We ran BLYP on a (001) film of TiGeSi (about 9 Å thick (on the ordered crystal's own axes), with Pd for the outermost Ge) and found that its work function is 3.9 eV.